Computed values

In4Sn2GaBi (P-4m2); r2SCAN; mean density of states in a window of roughly ±0.4 eV centred on EF: 0.489 states/eV per atom
AuBi2F12 (P-1), nanosheet, 1 layer; HISS+SOC; E_vac − EF: 10.52 eV
FePd3Cu (100) surface (Cmcm), 7.8 Å film; HSE06 (remark: doubtful: the cells may be in different spin or electronic states, so their differences needn't come from the stated change); mean density of states in a window of roughly ±0.2 eV centred on EF: 0.252 states/eV per atom; spin polarization around the Fermi energy: -22.44 %; maximum local spin moment: 3.784 μ_B
TiVCoAl (110) surface (F-43m), 6.3 Å film; LDA; maximum local spin moment: 1.708 μ_B
Ag2HgSiS3Te (Cm); vdW-DF3-opt1; calculated energy gap: 0.15 eV
PdAu2Zn6 (C2/m), (100) surface, 8.3 Å film; mBEEF (remark: doubtful: it includes the strain energy of another functional's geometry); surface formation energy: 1.10 J m⁻²
Bi2VSbO8 (I-4); optB88-vdW; average electron effective mass: 2.54 m0
CuSn2GaO4 (C2/m), neutral V_O center (next to 1 Cu, 2 Ga and 1 Sn), 32-atom cell, from the pure elements; BEEF-vdW (remark: doubtful: it includes the strain energy of another functional's geometry); energy of formation: 4.01 eV
gold difluoride (Cmce), nanosheet, 2 layers; SOGGA; calculated energy gap: 0.00 eV
BeCN2 (I-4m2); r2SCAN+rVV10 (remark: doubtful); mh* (harmonic average over directions): 0.751 m0
AuPd2InSn2 (P-3m1), (11-20) surface, 9.1 Å film; optPBE-vdW (remark: doubtful: it includes the strain energy of another functional's geometry); surface formation energy: 0.66 J m⁻²
Cs4PtO4, (010) thin film, about 13 Å thick (on the ordered crystal's own axes), with Se for the outermost O; r2SCAN (remark: doubtful: the gap is so narrow that the bands may be crossed or inverted); calculated lowest direct band-gap energy E_dir: 0.042 eV